Simulation summary

- hydroxylated wurtzite ZnO(0001) (5.6 bridging OH/nm²), surface O atom (bonded to 2 Zn, and to Al of the adsorbate; 0.2 Å above the adsorbate-free surface's top heavy atom) beside the adsorbed product of the step O-H* + AlMe2(OiPr) → O-AlMe(OiPr)* + CH4, surface concentration Γ = 0.92 nm⁻²: r²SCAN ΔSCF on r²SCAN+rVV10 geometries (remark: its lab check passed, but had no case like this; the slab has an unscreened polarization field; the product may have lower forms) final-state (screening) part of the O 1s shift (relative to the substrate's own line) 0.39 eV
- amorphous SiO$_{2}$ with an amorphous Al$_{2}$O$_{3}$ overlayer, added O atom (bonded to 2 Si at 1.66 to 1.98 Å and 1 Al at 1.91 Å; 0.4 Å into the amorphous SiO2 from the interface) at interstitial O (charge -2; 0.4 Å into the amorphous SiO2 from the interface) in a stack: PBEsol ΔSCF on HSE06 geometries (remark: atoms' shifts narrowly missed their lab check; one small model of the interface; includes a wider rearrangement of the stack; atoms move off their sites; a lower structure may be missing; includes this model's interface dipole) final-state (screening) part of the O 1s shift (relative to the mean line inside the amorphous Al2O3 without the defect) 0.06 eV